Calculated properties

1. amorphous InGaZnO$_4$ with a low mass density of 4.75 g cm⁻³, O atom (neighbours Zn at 1.89 Å (which has 3 O), Ga at 1.92 Å (4 O), Ga at 2.13 Å (5 O), In at 2.22 Å (5 O); 1.81 Å from the defect) at an O vacancy (charge +2; the missing O was bonded to 1 In, 1 Ga and 2 Zn; nearest metals Zn at 2.0 Å, Ga at 2.1 Å, Zn at 2.1 Å, In at 2.9 Å and Zn at 3.1 Å), 1 eV broadening, energies calibrated against the measured ZnO peak: LAK with a full core hole on r2SCAN geometries (remark: such values missed their lab check; a learned potential made the glass) O K-edge onset energy (σ = 0.25 Mb) 532.25 eV, O K-edge XAS centroid (528–548 eV) 538.80 eV, O K-edge NEXAFS peak position (1st of 5) 533.5 eV, O K-edge absorption peak energy (2nd of 5 peaks) 536.5 eV, O K-edge XAS peak energy E$_{peak}$ (3rd of 5) 538.4 eV, O K-edge XAS peak position (4th of 5 peaks) 541.2 eV